Simulation summary

Within HSE, monoclinic potassium cyanide (space group Cc) (at 2 GPa) is found to have an E_onset (α = 10 μm⁻¹) of 7.500 eV, a reflectance R at λ = 589 nm of 4.561 %, an index of refraction at 589 nm of 1.543, an absorption index k at 589 nm of 0.000, an index of refraction at 193 nm of 1.751 and an absorption index k at 193 nm of 0.000. As measured, KCN (Fm-3m) at ambient pressure has a refractive index of 1.41 (single crystal, at 589 nm, 298 K).